crystal  symmetry  method  result
V6PdGe  Pm-3, no. 200  DFT (r2SCAN)  real relative permittivity (n² − k²) at 633 nm -4.7
TaW  Cm, no. 8  DFT (r2SCAN)  real relative permittivity (n² − k²) at 633 nm 0.40
Ta4W3  I4/mmm  DFT (r2SCAN)  real relative permittivity (n² − k²) at 633 nm 0.41
W2Co21B6  Fm-3m, no. 225  DFT (r2SCAN)  real relative permittivity (n² − k²) at 633 nm -0.97
CsCl-type CoAl  -  DFT (r2SCAN)  real relative permittivity (n² − k²) at 633 nm 2.1
Mn2CoB2  Cmmm, no. 65  DFT (r2SCAN)  real relative permittivity (n² − k²) at 633 nm -0.64
Zr3Ni20B6  Fm-3m, no. 225  DFT (r2SCAN)  real relative permittivity (n² − k²) at 633 nm 0.31
Ni2InO4  Fd-3m  r2SCAN+U  real relative permittivity (n² − k²) at 633 nm -0.64; imaginary permittivity ε″ at 633 nm 1.1
W2Si  Fddd  DFT (r2SCAN)  real relative permittivity (n² − k²) at 633 nm 0.11
DyPdIn  P-62m, no. 189  DFT (r2SCAN)  real relative permittivity (n² − k²) at 633 nm 0.71
BaEu2CoO5  Immm, no. 71  r2SCAN+U  real relative permittivity (n² − k²) at 633 nm 4.2; imaginary permittivity ε″ at 633 nm 0.63
Ta2V3B6  Cmmm, no. 65  DFT (r2SCAN)  real relative permittivity (n² − k²) at 633 nm 0.51